{"formula": "HfSeTe", "sg": "P3m1", "xc": "HSE06+D3(BJ)", "density of states within about 0.4 eV of the Fermi level [states/eV per atom]": 0.130}
{"formula": "Cu2Sb2SnSr", "sg": "P-3m1", "case": "neutral Cu vacancy (VCu), calculated in a cell of 24 atoms", "xc": "r2SCAN+SOC", "density of states within about 0.4 eV of the Fermi level [states/eV per atom]": 0.228}
{"formula": "Al2Pt8Rh", "sg": "C2/m", "xc": "r2SCAN", "density of states within about 0.4 eV of the Fermi level [states/eV per atom]": 0.775}
{"formula": "GeNiTi", "sg": "P4/nmm", "case": "Hf dopant on a Ti site (HfTi), 1/8 substitution", "xc": "OFR2", "density of states within about 0.4 eV of the Fermi level [states/eV per atom]": 0.562}
{"formula": "CaPd3Sb4Sr2", "sg": "C222", "case": "In dopant on a Pd site (InPd) (8-fold site), 1/9 substitution", "xc": "rev-vdW-DF2", "density of states within about 0.4 eV of the Fermi level [states/eV per atom]": 0.388}
{"formula": "La2P4Rh3Zn", "sg": "P-4m2", "xc": "HSE06", "density of states within about 0.4 eV of the Fermi level [states/eV per atom]": 0.271}
{"formula": "ordered Hf0.375Zr0.625N", "sg": "R-3m", "case": "Cl dopant on a N site (ClN) (next to 3 Hf and 3 Zr), 1/16 substitution", "xc": "r2SCAN", "density of states within about 0.4 eV of the Fermi level [states/eV per atom]": 0.298}
{"formula": "AlCa2Ge3Zn4", "sg": "P-4m2", "xc": "BEEF-vdW", "density of states within about 0.4 eV of the Fermi level [states/eV per atom]": 0.200}
{"formula": "copper germanium telluride (Cu2GeTe3)", "sg": "Cm", "case": "Si dopant on a Te site (SiTe) (next to 2 Cu and 2 Ge), 1/15 substitution", "xc": "vdW-DF3-opt1", "density of states within about 0.4 eV of the Fermi level [states/eV per atom]": 0.288}
{"formula": "D022 NbPd3", "sg": "I4/mmm", "case": "Ca dopant on a Nb site (CaNb), 1/9 substitution", "xc": "PBEsol", "density of states within about 0.4 eV of the Fermi level [states/eV per atom]": 0.490}
{"formula": "Se5TaTeZr2", "sg": "P1", "case": "neutral Se vacancy (VSe) (site 4 of 5), calculated in a cell of 36 atoms", "xc": "HSE06+D3(BJ)", "density of states within about 0.4 eV of the Fermi level [states/eV per atom]": 0.286}
{"formula": "LaNi4Sc", "sg": "F-43m", "case": "Ta dopant on a Sc site (TaSc), 1/4 substitution", "xc": "PBEsol", "density of states within about 0.4 eV of the Fermi level [states/eV per atom]": 0.806}
{"formula": "Ti6Cr2C3N5", "sg": "P1", "case": "neutral C vacancy (site 2 of 3), 32-atom cell", "xc": "LDA", "density of states within about 0.4 eV of the Fermi level [states/eV per atom]": 0.438, "spin polarisation near the Fermi level [%]": 3.39, "net spin moment of the cell [μB]": 6.857, "largest spin moment on one atom [μB]": 1.970}
{"formula": "In4NPAs2", "sg": "P-42m", "case": "neutral N vacancy, 32-atom cell", "xc": "r2SCAN+D3(BJ)-ATM", "density of states within about 0.4 eV of the Fermi level [states/eV per atom]": 0.139}
{"formula": "TiTaGe", "sg": "P31m", "case": "Nb substituting for Ti, 1 in 9", "xc": "AM05", "density of states within about 0.4 eV of the Fermi level [states/eV per atom]": 0.815}
{"formula": "Mg2Ga5", "sg": "I4/mmm", "xc": "PBEsol", "density of states within about 0.4 eV of the Fermi level [states/eV per atom]": 0.267}
{"formula": "Au3Ca3Mg2", "sg": "P-31m", "xc": "HSE06", "density of states within about 0.4 eV of the Fermi level [states/eV per atom]": 0.447}
{"formula": "NbRh3", "sg": "Pm-3m", "case": "Cu substituting for Rh, 4.17% Cu", "xc": "r2SCAN", "density of states within about 0.4 eV of the Fermi level [states/eV per atom]": 0.616}
{"formula": "Ti11Sb5", "sg": "C2", "case": "neutral N interstitial, 32-atom cell", "xc": "GAM", "density of states within about 0.4 eV of the Fermi level [states/eV per atom]": 0.941}
{"formula": "MoSi8V2W", "sg": "P2/m", "case": "Nb dopant on a vanadium site (Nb_V) (site 2 of 2), 1/4 substitution", "xc": "r2SCAN", "density of states within about 0.4 eV of the Fermi level [states/eV per atom]": 0.296}
{"formula": "BaRh2Zn", "sg": "R-3m", "case": "Ag dopant on a Rh site (AgRh), Ag doping level: 6.25%", "xc": "r2SCAN", "density of states within about 0.4 eV of the Fermi level [states/eV per atom]": 0.578}
{"formula": "MnO4Ti2", "sg": "I41/amd", "case": "neutral Mn vacancy (VMn), calculated in a cell of 28 atoms", "xc": "AM05", "density of states within about 0.4 eV of the Fermi level [states/eV per atom]": 0.500, "spin polarisation near the Fermi level [%]": -21.44, "net spin moment of the cell [μB]": 12.82, "largest spin moment on one atom [μB]": 4.200}
{"formula": "Ni2PtSi3", "sg": "R3m", "case": "neutral Si-on-Pt antisite defect (SiPt), calculated in a cell of 24 atoms", "xc": "PBEsol", "density of states within about 0.4 eV of the Fermi level [states/eV per atom]": 0.377}
{"formula": "In4NAs3", "sg": "Amm2", "case": "P substituting for As (site 1 of 2), 1 in 12", "xc": "r2SCAN+rVV10", "density of states within about 0.4 eV of the Fermi level [states/eV per atom]": 0.148}
{"formula": "B2 RuAl", "sg": "Pm-3m", "case": "Lu substituting for Ru, 1 in 16", "xc": "LDA", "density of states within about 0.4 eV of the Fermi level [states/eV per atom]": 0.766}
{"formula": "Al2Co2IrRhTi2", "sg": "P-4m2", "xc": "PBEsol", "density of states within about 0.4 eV of the Fermi level [states/eV per atom]": 0.578, "spin polarisation near the Fermi level [%]": 30.32, "largest spin moment on one atom [μB]": 0.891}
{"formula": "D022 Pd3Ta", "case": "Mo dopant on a Pd site (MoPd) (site 1 of 2), 1/27 substitution", "xc": "LDA", "density of states within about 0.4 eV of the Fermi level [states/eV per atom]": 0.492}
{"formula": "AgAl4Cu3La2", "sg": "P-4m2", "case": "neutral Cu-on-Al antisite defect (CuAl) (site 3 of 3), calculated in a cell of 30 atoms", "xc": "r2SCAN", "density of states within about 0.4 eV of the Fermi level [states/eV per atom]": 0.584}
{"formula": "AsRu5Ta2", "sg": "Pbam", "case": "Nb dopant on a Ta site (NbTa), 1/8 substitution", "xc": "r2SCAN", "density of states within about 0.4 eV of the Fermi level [states/eV per atom]": 0.456}
{"formula": "CoGa5Sm", "sg": "P4/mmm", "xc": "r2SCAN", "remark": "not the ground state", "density of states within about 0.4 eV of the Fermi level [states/eV per atom]": 0.693, "spin polarisation near the Fermi level [%]": 55.99, "largest spin moment on one atom [μB]": 5.192}
{"formula": "CaIn5Zn", "sg": "P4/mmm", "xc": "vdW-DF3-opt2", "density of states within about 0.4 eV of the Fermi level [states/eV per atom]": 0.431}
{"formula": "AgAuCu4Ga2Te8", "sg": "Imm2", "xc": "HSE06", "density of states within about 0.4 eV of the Fermi level [states/eV per atom]": 0.372, "energy of mixing from AuCu2GaTe4 and AgCu2GaTe4 in the Amm2 structure [meV/atom]": -0.566}